r2SCAN run on Fr2KZrOF5 (space group I4mm) finished: Bader volume averaged over Fr sites = 38.7 Å³, Bader volume averaged over K sites = 18.8 Å³, Bader volume averaged over Zr sites = 10.2 Å³, Bader volume averaged over O sites = 18.6 Å³, Bader volume averaged over F sites = 16.3 Å³
r2SCAN run on BaNd2ZnO5 (space group I4/mcm) finished: Bader volume averaged over Ba sites = 22.6 Å³, Bader volume averaged over Nd sites = 15.8 Å³, Bader volume averaged over Zn sites = 10.5 Å³, Bader volume averaged over O sites = 13.6 Å³
r2SCAN run on LaNi4Zn8 (space group I4/mmm) finished: Bader volume averaged over La sites = 20.1 Å³, Bader volume averaged over Ni sites = 13.5 Å³, Bader volume averaged over Zn sites = 13.9 Å³
r2SCAN+rVV10 run on CsAcPo2 (space group R-3m) finished: Bader volume averaged over Cs sites = 42.5 Å³, Bader volume averaged over Ac sites = 29.1 Å³, Bader volume averaged over Po sites = 60.0 Å³
r2SCAN+rVV10 run on Sn4BiSb5 (space group I4/mmm) finished: Bader volume averaged over Sn sites = 25.9 Å³, Bader volume averaged over Bi sites = 28.8 Å³, Bader volume averaged over Sb sites = 31.7 Å³
r2SCAN+rVV10 run on Rb4Ce3USe8 (space group R-3m) finished: Bader volume averaged over Rb sites = 28.9 Å³, Bader volume averaged over Ce sites = 21.7 Å³, Bader volume averaged over U sites = 23.1 Å³, Bader volume averaged over Se sites = 40.0 Å³
r2SCAN run on Sr2Zn3As2O2 (space group I4/mmm) finished: Bader volume averaged over Sr sites = 17.2 Å³, Bader volume averaged over Zn sites = 13.1 Å³, Bader volume averaged over As sites = 28.7 Å³, Bader volume averaged over O sites = 13.5 Å³
r2SCAN run on Pt2AuZn (space group P4/mmm) finished: Bader volume averaged over Pt sites = 17.4 Å³, Bader volume averaged over Au sites = 16.5 Å³, Bader volume averaged over Zn sites = 9.8 Å³
r2SCAN+rVV10 run on C16H11ClOSe (space group P-1) finished: Bader volume averaged over C sites = 10.9 Å³, Bader volume averaged over H sites = 6.5 Å³, Bader volume averaged over O sites = 16.4 Å³, Bader volume averaged over Se sites = 18.2 Å³, Bader volume averaged over Cl sites = 30.5 Å³
r2SCAN+rVV10 run on Tl2BaSn2S4 (space group C2/m) finished: Bader volume averaged over Tl sites = 32.1 Å³, Bader volume averaged over Ba sites = 26.7 Å³, Bader volume averaged over Sn sites = 23.2 Å³, Bader volume averaged over S sites = 31.5 Å³
r2SCAN+U run on CuP2O6 (space group C2/c) finished: Bader volume averaged over Cu sites = 8.9 Å³, Bader volume averaged over P sites = 2.8 Å³, Bader volume averaged over O sites = 14.5 Å³
r2SCAN+rVV10 run on NbV2Se2S4 (space group P3m1) finished: Bader volume averaged over Nb sites = 13.2 Å³, Bader volume averaged over V sites = 9.2 Å³, Bader volume averaged over Se sites = 25.7 Å³, Bader volume averaged over S sites = 23.9 Å³
r2SCAN run on monoclinic ZnWO4 finished: Bader volume averaged over Zn sites = 8.7 Å³, Bader volume averaged over W sites = 8.9 Å³, Bader volume averaged over O sites = 12.0 Å³
r2SCAN run on La3Cu4P4 (space group Immm) finished: Bader volume averaged over La sites = 21.2 Å³, Bader volume averaged over Cu sites = 14.0 Å³, Bader volume averaged over P sites = 20.3 Å³
r2SCAN run on RhV4S8 (space group P-1) finished: Bader volume averaged over Rh sites = 14.1 Å³, Bader volume averaged over V sites = 9.1 Å³, Bader volume averaged over S sites = 21.4 Å³
r2SCAN run on pyrite-type OsO2 finished: Bader volume averaged over Os sites = 11.3 Å³, Bader volume averaged over O sites = 8.8 Å³
r2SCAN run on Rb2GeCl2F4 (space group C2/m) finished: Bader volume averaged over Rb sites = 26.6 Å³, Bader volume averaged over Ge sites = 6.4 Å³, Bader volume averaged over Cl sites = 30.4 Å³, Bader volume averaged over F sites = 16.3 Å³
r2SCAN+rVV10 run on Tl2Ag2ThTe4 (space group C2/m) finished: Bader volume averaged over Tl sites = 31.5 Å³, Bader volume averaged over Ag sites = 21.2 Å³, Bader volume averaged over Th sites = 23.6 Å³, Bader volume averaged over Te sites = 38.6 Å³
r2SCAN+U+rVV10 run on RbHgFe2Cl8 (space group C2/m) finished: Bader volume averaged over Rb sites = 28.7 Å³, Bader volume averaged over Hg sites = 27.2 Å³, Bader volume averaged over Fe sites = 11.2 Å³, Bader volume averaged over Cl sites = 31.9 Å³
r2SCAN run on SrLu2O4 (space group Pnma) finished: Bader volume averaged over Sr sites = 16.0 Å³, Bader volume averaged over Lu sites = 11.9 Å³, Bader volume averaged over O sites = 14.4 Å³
r2SCAN+rVV10 run on Tl2Sc2SnSe6 (space group C2/m) finished: Bader volume averaged over Tl sites = 31.3 Å³, Bader volume averaged over Sc sites = 10.8 Å³, Bader volume averaged over Sn sites = 16.6 Å³, Bader volume averaged over Se sites = 33.2 Å³
r2SCAN run on HfZrCo2Zn (space group Imm2) finished: Bader volume averaged over Hf sites = 15.0 Å³, Bader volume averaged over Zr sites = 14.5 Å³, Bader volume averaged over Co sites = 16.7 Å³, Bader volume averaged over Zn sites = 15.2 Å³
r2SCAN+rVV10 run on CsLi2Cl2F (space group Cmcm) finished: Bader volume averaged over Cs sites = 38.4 Å³, Bader volume averaged over Li sites = 3.3 Å³, Bader volume averaged over Cl sites = 37.1 Å³, Bader volume averaged over F sites = 20.2 Å³
r2SCAN run on Sc2Ni2Bi (space group P4/mbm) finished: Bader volume averaged over Sc sites = 11.2 Å³, Bader volume averaged over Ni sites = 18.7 Å³, Bader volume averaged over Bi sites = 28.2 Å³